Calculated properties

r²SCAN run on Sr2CoZnO2Se2 (P3m1, trigonal) finished: magnetic moment = 0.38 μB per atom
AM05 run on CoHgF2 (R-3m, rhombohedral), spin-parallel state finished: V/N = 14.2 A^3/atom
MACE-MPA-0 (machine-learned potential) run on FeSb2O6 (P-31m, trigonal), P-31m ordering, 67% unlike pairs finished: V/N = 12.5 A^3/atom
EAM (force field) run on TiPt9Cu2 (P4/mmm, tetragonal) finished: V/N = 14.4 A^3/atom
HSE run on Sn2CrTe2F2 (P-4m2), +4.5% biaxial strain in the (001) plane (remark: not the ground state) finished: largest local spin magnetic moment μ_spin = 3.855 Bohr magnetons
rSCAN run on AuPbBi (P3m1, trigonal) finished: density of states N(E) averaged over approximately EF ± 0.2 eV = 0.415 states/eV per atom, mean Fermi velocity ⟨vF⟩ = 9.014 10⁵ m/s
PET-OMat-S (machine-learned potential) run on PdNi2AuIn2 (Cmmm, orthorhombic) (remark: without LO-TO splitting) finished: maximum zone-center phonon frequency (no LO-TO splitting) = 225 cm^-1
HSE run on RbCrS2O8 (P-3, trigonal) finished: calculated VBM–CBM gap = 5.01 eV
GGA-PBEsol run on TiNi5Cu10 (Cmmm) finished: density of states N(E) averaged over approximately EF ± 0.4 eV = 0.719 states/eV per atom
AM05 run on Sc2HfN3 (P-3m1) finished: density of states N(E) averaged over approximately EF ± 0.2 eV = 0.181 states/eV per atom
rMS-RPBEl run on Ag2SnSbS4 (P2/m) (remark: doubtful: it includes the strain energy of another functional's geometry) finished: ΔHf = -0.07 eV atom⁻¹
GGA-PBEsol run on Ni4CrSe8 (F-43m, cubic) (remark: not the ground state) finished: V/N = 18.6 A^3/atom